DFT results

Task: estimate the PBEsol result for Sn$_5$Si$_7$ (Cm) (external pressure of 3 GPa).
Answer: mean density of states in a window of roughly ±0.4 eV centred on E$_F$ 0.142 states/eV per atom

Task: estimate the r2SCAN+D3(BJ) result for AlB2N2P (P3m1).
Answer: mean density of states in a window of roughly ±0.4 eV centred on E$_F$ 0.059 states/eV per atom

Q: What does HSE06 give for GaZnYLa (Imm2)?
A: The mean density of states in a window of roughly ±0.4 eV centred on E$_F$ is 0.575 states/eV per atom.

Task: estimate the r2SCAN+D3(BJ)+SOC result for In$_3$Hg$_6$Nb$_2$Ta (Cmmm) (fixed TaNb$_2$Au$_6$In$_3$ cell).
Answer: mean density of states in a window of roughly ±0.4 eV centred on E$_F$ 0.588 states/eV per atom

Task: estimate the SCAN+rVV10 result for Al$_6$PdCuSr$_2$ (Amm2).
Answer: mean density of states in a window of roughly ±0.4 eV centred on E$_F$ 0.393 states/eV per atom and enthalpy of mixing ΔH$_{mix}$ from the I4mm end members SrPdAl$_3$ and SrCuAl$_3$ -0.649 meV/atom

Q: What does r2SCAN+rVV10 give for Mn$_6$Ta$_3$ZrHf$_2$ (Cmmm)?
A: The mean density of states in a window of roughly ±0.4 eV centred on E$_F$ is 0.723 states/eV per atom, the spin polarization near the Fermi level is -49.89 % and the largest atomic spin magnetic moment is 0.549 μ_B.

Task: estimate the HSE06 result for ZrTaV10 (C2/m).
Answer: mean density of states in a window of roughly ±0.4 eV centred on E$_F$ 1.242 states/eV per atom

Q: What does rSCAN give for epsilon-titanium monoxide?
A: The mean density of states in a window of roughly ±0.4 eV centred on E$_F$ is 0.199 states/eV per atom.

Task: estimate the MS0 result for In$_2$Ag$_2$Se$_3$S (Pm).
Answer: mean density of states in a window of roughly ±0.4 eV centred on E$_F$ 0.064 states/eV per atom and enthalpy of mixing ΔH$_{mix}$ from the Pmn21 end members AgInS$_2$ and AgInSe$_2$ 0.060 meV/atom

Task: estimate the optB88-vdW result for zirconium monotelluride (P4/nmm).
Answer: mean density of states in a window of roughly ±0.4 eV centred on E$_F$ 0.634 states/eV per atom

Task: estimate the PBEsol result for Zn$_2$Mg$_3$Ag (Amm2).
Answer: mean density of states in a window of roughly ±0.4 eV centred on E$_F$ 0.269 states/eV per atom, maximum zone-centre vibrational frequency of the computational cell 297.1 cm⁻¹ and enthalpy of mixing ΔH$_{mix}$ from the P$\bar{6}$2m end members AgZn$_5$ and AgMg$_5$ -35.25 meV/atom

Task: estimate the r2SCAN+rVV10 result for YRhNiIn (Imm2).
Answer: mean density of states in a window of roughly ±0.4 eV centred on E$_F$ 0.665 states/eV per atom

Task: estimate the HSE12+SOC result for ZnNb$_2$Hf$_2$ (I4/mmm).
Answer: mean density of states in a window of roughly ±0.4 eV centred on E$_F$ 0.741 states/eV per atom

Q: What does AM05 give for Pb$_4$GaZnCo$_6$ (P6/mmm)?
A: The mean density of states in a window of roughly ±0.4 eV centred on E$_F$ is 1.200 states/eV per atom, the spin polarization near the Fermi level is -50.09 % and the largest atomic spin magnetic moment is 0.890 μ_B.

Task: estimate the AM05 result for TaIrPtAl (R3m) (on the lattice of TaIrCoAl).
Answer: mean density of states in a window of roughly ±0.4 eV centred on E$_F$ 0.806 states/eV per atom

Q: What does AM05 give for ScPdAgZn (Imm2)?
A: The mean density of states in a window of roughly ±0.4 eV centred on E$_F$ is 0.554 states/eV per atom.

Task: estimate the LDA result for Ni$_2$PtFeN (P4/mmm) (remark: not the ground state).
Answer: mean density of states in a window of roughly ±0.4 eV centred on E$_F$ 1.151 states/eV per atom and largest atomic spin magnetic moment 2.341 μ_B

Q: What does HSE06 give for La$_6$As$_2$Se$_3$S (C2) (fixed La$_6$P$_2$Se$_3$S cell)?
A: The mean density of states in a window of roughly ±0.4 eV centred on E$_F$ is 0.373 states/eV per atom.

Task: estimate the PBEsol result for HfGeSe$_4$ (I4$_1$/a).
Answer: mean density of states in a window of roughly ±0.4 eV centred on E$_F$ 0.281 states/eV per atom

Q: What does TM give for Ba8SbP3 (Amm2) (remark: doubtful)?
A: The mean density of states in a window of roughly ±0.4 eV centred on E$_F$ is 0.600 states/eV per atom.

Q: What does r2SCAN-L give for Ga$_2$Rh$_4$Ba$_2$AsP (Amm2)?
A: The mean density of states in a window of roughly ±0.4 eV centred on E$_F$ is 0.332 states/eV per atom.

Q: What does optB88-vdW give for In3Al3N5Sb (Cm)?
A: The mean density of states in a window of roughly ±0.4 eV centred on E$_F$ is 0.114 states/eV per atom.

Q: What does optB86b-vdW give for Mo$_2$Ti$_2$S$_5$Te$_3$ (P3m1) (uniaxial strain ∥ [1$\bar{1}$00]: +1.5%)?
A: The mean density of states in a window of roughly ±0.4 eV centred on E$_F$ is 0.471 states/eV per atom.

Q: What does HSE06 give for LaRh2ZnIn2 (Cccm) (remark: doubtful)?
A: The mean density of states in a window of roughly ±0.4 eV centred on E$_F$ is 0.483 states/eV per atom.